| Crystal | System | Method | Remark | E(+1/0) − EV in terms of the 4H-SiC valence band edge [eV] | +1/0 charge-transition level with respect to the 4H-SiC CBM, positive below it [eV] | Trap energy ET − EV for the +1/0 transition, with respect to the a-SiO2 valence band [eV] | (+1/0) charge transition level below the CBM of amorphous SiO2 [eV] |
|---|---|---|---|---|---|---|---|
| C dangling bond (backed by three Si) near the interface of nitrided SiO2 on 4H-SiC(11-20) | 0.8 Å into the 4H-SiC from interface 2 | HSE06 | one site in one model; one charge is only metastable; this method failed its lab check | -0.36 | 3.50 | 2.23 | 5.24 |